{"formula": "am-InGaZnO4", "case": "Zn atom (bonded to 3 O; to 4 O without the defect; 2.50 Å from the defect) at an O vacancy (charge 0; the missing O was bonded to 2 In, 1 Ga and 1 Zn; nearest metals Ga at 1.4 Å, In at 2.0 Å, Zn at 2.5 Å, In at 2.7 Å and Zn at 3.2 Å)", "xc": "LAK on r2SCAN geometries", "remark": "such values missed their lab check; a learned potential made the glass", "nuclear quadrupole coupling constant C_Q of ⁶⁷Zn [MHz]": 46.5}
{"formula": "amorphous oxide with a metal composition of In:Ga:Zn = 1:1:4", "case": "Zn atom (bonded to 4 O at 1.91 to 2.00 Å), defect-free quenched configuration #2", "xc": "r2SCAN", "remark": "such values missed their lab check; a learned potential made the glass", "nuclear quadrupole coupling constant C_Q of ⁶⁷Zn [MHz]": -19.5, "η (EFG)": 0.56}
{"formula": "amorphous Ga-Zn mixed oxide with a molar Ga-to-Zn ratio of 1:2", "case": "Zn atom (bonded to 4 O at 1.90 to 2.03 Å), defect-free quenched configuration #2", "xc": "r2SCAN with semicore states", "remark": "such values missed their lab check; a learned potential made the glass", "nuclear quadrupole coupling constant C_Q of ⁶⁷Zn [MHz]": 20.3}
{"formula": "amorphous oxide with a metal composition of In:Ga:Zn = 1:3:2", "case": "Zn atom (bonded to 5 O; to 4 O without the defect; 2.75 Å from the defect) at interstitial H (charge +1; as a hydroxyl; nearest metals Zn at 2.4 Å, Zn at 2.5 Å, In at 2.6 Å, Zn at 2.7 Å and Zn at 3.0 Å)", "xc": "HSE06 on r2SCAN geometries", "remark": "such values missed their lab check; a learned potential made the glass", "nuclear quadrupole coupling constant C_Q of ⁶⁷Zn [MHz]": 30.3}